First-principles data

| Formula | Case | Theory | Remark | Result |
|---|---|---|---|---|
| FeAl6(111) on a TaBO4(110) substrate | - | r²SCAN+rVV10 | this method failed a lab check: work of separation | work of separation 1.29 J/m² |
| Sr2Sn(001) on a Si(100) substrate | - | r²SCAN+rVV10 | - | work of separation 1.58 J/m²; shortest distance across 2.70 Å; interface dipole -1.98 eV |
| RuAl(110) on SnO2(101) (rutile structure) | - | r²SCAN+rVV10 | - | spacing 0.97 Å |
| CuAu(101) on CaTiO3(100) (orthorhombic perovskite type) | - | r²SCAN+rVV10 | this method failed a lab check: a work of adhesion's change between two substrates | work of separation 0.79 J/m²; work of adhesion (at most twice the metal's surface energy) 0.79 J/m²; contact angle 116 degrees |
| C in place of Si at the interface of TiSi(111) on Si(001) | 1.12×10¹⁴ per cm² | r²SCAN | another sort of site lies lower; an idealized interface; this method failed its lab check | energy relative to the main interface site (in place of Si, in the interior of Si) 1.08 eV; energy relative to the main interface site (in place of Si, in the seventh atomic layer of Si) 0.98 eV; energy relative to the main interface site (in place of Si, in the third atomic layer of Si) 0.28 eV; energy relative to the main interface site (in place of Si, in the second atomic layer of Si) 0.07 eV; energy relative to the main interface site (in place of Si, in the first atomic layer of Si) 0.99 eV; energy relative to the main interface site (in place of Si, in the first atomic layer of TiSi) 0.00 eV |
| Ba2ZnO3(001)/SiSe2(110) heterojunction | - | r²SCAN+rVV10 with HSE06 band edges | - | valence offset (film less substrate) 0.98 eV; conduction offset (film less substrate) 2.79 eV |
| P63mc PbI2(0001) [4H polytype] on P42/mnm MnO2(101) | - | r²SCAN+rVV10 with HSE06 band edges | - | valence offset (film less substrate) 1.16 eV |
| monolayer HfSSe stacked on monolayer WTeSe | - | r²SCAN+rVV10 | - | binding energy 15.74 meV/Å²; spacing 3.474 Å; interface dipole 0.063 eV |
| NiBi2 on Si(110) | - | r²SCAN with HSE06 band edges | this method failed its lab check | electron barrier 0.46 eV; hole barrier 0.66 eV |
| PtSn on AlAs(001) | - | r²SCAN with HSE06 band edges | this method failed its lab check | electron barrier 0.97 eV; hole barrier 1.02 eV |
| P6/mmm SrAg5(0001) on P-3m1 La2O3(0001) | - | r²SCAN+rVV10 | - | shortest distance across 2.44 Å; interface dipole 0.79 eV |
| HgCdO2(100) on a CaZn2As2(0001) substrate | - | r²SCAN+rVV10 | - | work of separation 1.01 J/m²; shortest distance across 2.01 Å; interface dipole 0.04 eV |
| GaN covered by a-Hf0.6Ga0.4O1.8 | - | r²SCAN with hybrid band edges | a learned potential made the glass; this method failed a lab check: barrier for electrons | electron barrier 1.485 eV |
| I41/a NbO2(101) on Fm-3m NaH(100) | - | r²SCAN+rVV10 with HSE06 band edges | - | valence offset (film less substrate) 2.89 eV; conduction offset (film less substrate) -0.49 eV |
| P4/mbm Nb3Si2(110) on F-43m GaP(110) | - | r²SCAN+rVV10 | this method failed a lab check: work of separation | work of separation 2.78 J/m² |
| Cu3Al(001) on a MoSe2(0001) substrate | - | r²SCAN+rVV10 | this method failed a lab check: work of separation | work of separation 0.63 J/m² |